Simulation summary

With harmonic transition-state theory on RPBE//rev-vdW-DF2, we obtain for the reaction HI* → H* + I* on Si-terminated MnP-type RhSi(011) (axes b < a < c) precovered with 8.8 I per nm² (1.58 nm² cell) (remark: the layer rearranges into a higher form than its reference, and a lower one may exist; the barrier may be too high, as the path starts above the reactants' lowest state; the barrier may be too low, as DFT didn't follow the whole path) a log10 of the backward rate constant in site⁻¹ s⁻¹ at 300 °C and unit coverages of 8.0.

Calculations on an O atom (bonded to 1 In and 2 Zn; to 1 In and 3 Zn without the defect; 2.73 Å from the defect) at an O vacancy (charge +2; the missing O was bonded to 1 Ga and 3 Zn; nearest metals Zn at 2.2 Å, Ga at 2.3 Å, Zn at 2.5 Å, Zn at 2.6 Å and Ga at 3.1 Å) in amorphous InGaZnO_x (In/Ga/Zn molar ratio 1/3/6) with DFT-r2SCAN (remark: not checked against measurements; a learned potential made the glass; includes a lasting rearrangement of the glass; without the cell's charged background, about 0.2 eV higher per unit of positive charge; with the core hole its sign may differ) yield a ΔE_B(O 1s, initial state) with respect to the pristine-film O average of -0.42 eV and an O 1s BE shift (initial state only, same atom, defective minus pristine) of 0.16 eV.

With DFT-HSE06, we obtain for Al on Si's site next to As on Si's site in alpha-quartz SiO2 (P3221) (in its lowest form at each charge) (remark: the pair may not be bound; not checked against measurements) a (0/2-) charge transition level above the VBM of 5.42 eV, a pressure coefficient of ε(0/-2) − E_V of 70 meV/GPa and a pressure coefficient of E_C − ε(0/-2) of 36 meV/GPa.

Calculations on substitutional Mn in cubic diamond (carbon) (charge 0, spin 1/2, about D2d symmetry, nucleus: Mn with 12 C at 1.76 to 2.57 Å, part of the defect and with the most spin) with DD-PBE0 on HSE06 geometries yield a net unpaired spin inside the atomic Voronoi polyhedron of 1.041 electrons.

Calculations on the (001) surface of anatase TiO2, initially bare, after O→S exchange of 7.0 per square nanometre (1.28 nm² cell) with HSE06//r²SCAN+rVV10 (remark: the starting surface has a lower form) yield a valence band maximum of the slab's upper half relative to vacuum of -7.55 eV and a LUMO level of the upper half of the slab relative to vacuum of -5.54 eV.

With LAK on r²SCAN geometries, we obtain for an O atom (bonded to 1 Ga and 2 Zn; 3.04 Å from the defect) at an O vacancy holding one H (charge +1; as H on metal; the missing O was bonded to 1 In and 2 Ga; nearest metals Ga at 1.7 Å, In at 2.7 Å, Ga at 2.9 Å, Ga at 3.0 Å and Zn at 3.1 Å) in amorphous In-Ga-Zn oxide (In:Ga:Zn = 1:2:1) (remark: such values missed their lab check; a learned potential made the glass) a ¹⁷O quadrupole coupling constant (C_Q) of 4.89 MHz.

Calculations on Ge on Al's site next to a vacancy of Al in wurtzite AlN (P63mc) (charge 0, spin 1, about C1 symmetry, nucleus: Ge with 4 N at 1.79 to 1.90 Å, part of the defect, 3.75 Å from the atom with the most spin) with DD-PBE0 on HSE06 geometries (remark: the isotropic part lacks core polarization) yield a ⁷³Ge isotropic HF parameter a of 0.33 MHz and an anisotropic ⁷³Ge hyperfine coupling constant b (A∥ = a + 2b) of 0.03 MHz.

Calculations on an O atom (neighbours Zn at 1.94 Å (which has 4 O), Zn at 1.95 Å (4 O), Zn at 1.98 Å (4 O), Zn at 2.10 Å (4 O)) in amorphous In-Zn oxide (In:Zn = 1:3) (defect-free, quenched sample 6, 1 eV broadening, energy scale calibrated to ZnO's measured peak) with r²SCAN with a full core hole (remark: not checked against measurements; a learned potential made the glass) yield an O K-edge absorption intensity at the top of peak 1 of 2 (as a cross section) of 0.90 Mb and an oxygen K-edge photoabsorption cross section at peak 2 of 2 of 1.07 Mb.